First-principles data

Crystal, System, Functional, Remark, C_Q(¹¹⁵In) [MHz]
low-density amorphous InGaZnO4 (4.75 g/cm³), "In atom (bonded to 5 O at 2.05 to 2.22 Å), pristine, quenched model 4", r²SCAN with semicore states, "such values missed their lab check, which had only other elements; a learned potential made the glass; the sign means little, as η is near 1", 113